When the Zn(Ga)–As(Ga) pair in zinc-blende gallium monoarsenide (charge -1, atom: As with 4 As at 2.53 to 2.61 Å, part of the defect) is calculated with r2SCAN ΔSCF (remark: such values missed their lab check; one k-point can split like atoms by about 0.3 eV), the initial-state part of the As 3d shift (relative to the perfect crystal) is 0.64 eV.